rhombohedral RbBS2(10-11) surface (space group R-3c), 11.2 Å film; r2SCAN meta-GGA; electron affinity: 2.34 eV
cubic Ti2Ni (space group Fd-3m), lutetium incorporated on the titanium sublattice (Lu(Ti)) (14-fold site), 1 in 16; DFT-LDA (remark: doubtful: it includes the strain energy of another functional's geometry); energy of substitution: 0.29 eV
monoclinic Pt7PdGe3Si5 (space group Pm), neutral vacancy on the silicon sublattice (V(Si)) (site 3 of 5), 32-atom cell; HSE06 hybrid DFT; electronic DOS in a window of about ±0.4 eV centered on the Fermi energy: 0.184 states/eV per atom
orthorhombic Ta3MnIr4 (space group Cmmm); PET-OMat-S (machine-learned potential); atomic volume: 15.4 Å³ per atom